formula  symmetry  method  remark  E<sub>f</sub> [eV/atom]  measured
Al2 Cd3 In1 Y6  Immm, #71  DFT-LDA  doubtful: it includes the strain energy of another functional's geometry  -0.4  -
Cl2 Cs4 O1  I4/mmm, #139  SevenNet-l3i5 (machine-learned potential)  -  -1.5  -
Rh1 W4  I4/m, #87  DFT (r2SCAN)  -  0.2  -
NiCr  Pmma  AM05  -  0.0  -
Hf1 N3 Ti2  Immm, #71  hybrid DFT (HSE06)  -  -1.8  -
Cu2 S2 Se2 Si1 Zn1  Fmm2, #42  DFT-LDA  -  -0.5  -
In4AlN5  R3m  hybrid DFT (HSE06)  -  -0.2  -
Au1 La1 Pb1 Se1 Te2  Cmcm, #63  LAK  doubtful: it includes the strain energy of another functional's geometry  -0.9  -
α-quartz SiO2  P3221  DFT (r2SCAN)  -  -3.1  formation enthalpy -910.9 kJ/mol, or -3.147 eV/atom (low quartz (α-quartz), 298 K)
V6Mo3W  Amm2  DFT (r2SCAN)  -  -0.1  -
LaTaO4  P4/nbm  DFT (PBEsol)  -  -3.3  -
Ga1 K1 Po2  I4/mcm, #140  SCAN  doubtful: it includes the strain energy of another functional's geometry  -0.5  -
Cd1 Li2 S3 Se1 Sn1  Cm, #8  mBEEF  -  -1.0  -
Ag1 Cu1 Pt1 Zn1  P4mm, #99  PET-MAD-S 1.6 (machine-learned potential)  -  -0.2  -
Cd1 In2 Mg1 Pt2  P-4m2, #115  DFT-LDA  doubtful: it includes the strain energy of another functional's geometry  -0.5  -
Rh2 Ti1 W3  Fmm2, #42  DFT (PBEsol)  -  0.0  -
Mg3Zn2Se5  I-4m2  hybrid DFT (HSE06)  -  -1.2  -
La1 Pd4 Zn1  Cmmm, #65  MACE-MPA-0 (machine-learned potential)  -  -0.7  -
Cd1 Ge1 K2 Se4  I-4, #82  r2SCAN+SOC  -  -0.9  -
Pb3 S3 Te1 Zn1  Pm, #6  DFT (PBEsol)  -  -0.4  -
Cd1 La3 Sn2 Zn1  Imm2, #44  rev-vdW-DF2  doubtful: it includes the strain energy of another functional's geometry  -0.6  -
P2 Zn1  P6<sub>3</sub>/mmc, #194  DFT (r2SCAN)  -  0.1  P2 Zn1 (tetragonal, P41212): formation enthalpy -101.7 kJ/mol (298 K)
Ag2 Cd1 Se3 Si1 Te1  Cm, #8  hybrid DFT (HSE06)  -  -0.4  -
Hf1 Pd1 Pt1 Y1  F-43m, #216  optB86b-vdW  -  -0.9  -